| formula | symmetry | case | method | result |
|---|---|---|---|---|
| HfTiPdH2 | I4mm, #107 | - | a learned potential, which relaxed it where DFT didn't | average atomic volume at the MLIP-relaxed geometry 11.43 Å³ per atom; ΔE_f (MLIP-only relaxation) -0.517 eV per atom; ML-predicted energy above hull at the ML-relaxed geometry 63 meV atom⁻¹ |
| Th2Tl | I4/mcm, #140 | - | r2SCAN meta-GGA | ω_log (r2SCAN) 7.1 meV; clean-limit London penetration depth (r2SCAN) 70 nm; coherence length ξ of the defect-free superconductor calculated with the r2SCAN functional 1416 nm; electron–phonon coupling constant times mean square phonon energy 29 meV² |
| Li2C2 | Immm, #71 | - | r2SCAN meta-GGA | magnetic moment 0.00 Bohr magnetons per atom |
| SiSeS | I212121, #24 | - | r2SCAN meta-GGA | electron effective mass 0.55 m0 |
| Cs2TiF6 | Fm-3m | - | HSE06 hybrid DFT | calculated minimum vertical gap between the valence and conduction bands 7.37 eV |
| BaNiO3-type BaZrSe3 | - | - | rev-vdW-DF2 | magnetic moment 0.00 Bohr magnetons per atom |
| LuAgCd2Te4 | I-42m | temperature: 300, bands: hse06, carriers: electrons, doping: 19 | r2SCAN's bands fitted to HSE06's (with spin-orbit coupling) | band gap used in the calculation (HSE06 with spin-orbit coupling) 2.09 eV |
| Zn(N3)2 | I-42d | - | r2SCAN meta-GGA | high-frequency dielectric constant 2.41; lowest zone-center optical phonon frequency -24 1/cm; highest Γ-point phonon frequency including LO–TO splitting 2308 1/cm |
| Nb3Mo4Pd | Im-3m, #229 | wavelength: 633, thickness: 10 | r2SCAN meta-GGA | average 700–1350 nm optical absorption per particle volume for a small spherical nanoparticle in water 2.9 μm² per μm³; average interband ε_2 from 800 to 2500 nm 80.0 |
| Y3ThZn4 | Im-3m | - | r2SCAN meta-GGA | atomic volume 23.1 Å³ per atom |
| Sr2La3N3H4 | I4/mmm, #139 | - | r2SCAN meta-GGA | calculated electronic band gap 0.53 eV |
| Zr2Al4C5 | R-3m, #166 | - | r2SCAN, from the optical spectrum | Drude plasma energy ħω_p 2.35 eV |
| 2H-TaSe2 | - | - | r2SCAN meta-GGA | smallest principal plasma frequency ħω_p 1.35 eV; solar absorption efficiency of a flat surface 69 %; localized surface plasmon resonance quality factor −ε_1/ε_2 at 1550 nm 1.46; reflectance (1550 nm) 76 %; reflectance difference between polarizations at 1550 nm 13 points; intermediate principal plasma energy normalized to the largest 1 |
| Bi2HgSn2F4 | P-3m1, #164 | - | r2SCAN meta-GGA | atomic volume 23.3 Å³ per atom |
| VO2F | Cc, #9 | start: r²SCAN | G0W0@r2SCAN | smallest direct energy gap from single-shot GW with r²SCAN orbitals and eigenvalues 3.89 eV; smallest vertical gap minus band gap by single-shot GW on r2SCAN orbitals 0.03 eV |
| Sr3Pd3GeP2 | P-62m, #189 | wavelength: 633, thickness: 10 | r2SCAN, from the optical spectrum | Drude plasma energy ħω_p 4.07 eV |
| TlC2O2 | C2/m, #12 | - | HSE06 hybrid DFT | calculated electronic band gap 2.82 eV |
| ZrCuGa2 | P4/mmm, #123 | - | GGA-PBEsol | formation energy from the elements -0.48 eV per atom |
| LuBi2O4Cl | P4/mmm, #123 | - | HSE06 hybrid DFT | magnetic moment 0.00 Bohr magnetons per atom |
| RbZn4As3 | P4/mmm, #123 | - | r2SCAN meta-GGA | crystal density 5.28 g/cm^3 |
| ZrSeS | P3m1, #156 | - | r2SCAN+D4 | electron effective mass 0.69 m0 |
| SnGeS2 | Pmn21, #31 | - | HSE06 hybrid DFT | calculated electronic band gap 1.30 eV |
| K3BP2 | C2/c | - | r2SCAN meta-GGA | magnetic moment 0.00 Bohr magnetons per atom |
| Cs2AgIrF6 | Fm-3m, #225 | - | r2SCAN+rVV10 | crystal density 6.57 g/cm^3; E_hull (compound itself excluded from the hull) 36 meV atom⁻¹; E_coh per atom 3.96 eV per atom |